First-principles data

Ti4PtC2 (Cmcm) by DFT (r2SCAN) → resistivity times mean free path along worst axis 38.7 ×10⁻¹⁶ Ω m²
CaMg2Zn6 (P6/mmm) by DFT (r2SCAN) → resistivity times mean free path along worst axis 13.6 ×10⁻¹⁶ Ω m²
Sc2CoPt3Si4 (P-4m2) by DFT (r2SCAN) → resistivity times mean free path along worst axis 17.6 ×10⁻¹⁶ Ω m²
InSb2Te4 (Cmcm) by r2SCAN+rVV10 → resistivity times mean free path along worst axis 69.1 ×10⁻¹⁶ Ω m²
SrPd5As2 (Immm) by DFT (r2SCAN) → resistivity times mean free path along worst axis 19.3 ×10⁻¹⁶ Ω m²
Ga3Al11 (Immm) by DFT (r2SCAN) → resistivity times mean free path along worst axis 13.1 ×10⁻¹⁶ Ω m²
V3ZnC (Cmcm) by DFT (r2SCAN) → resistivity times mean free path along worst axis 45.8 ×10⁻¹⁶ Ω m²
MgRuAs (Pnma) by DFT (r2SCAN) → resistivity times mean free path along worst axis 32.0 ×10⁻¹⁶ Ω m²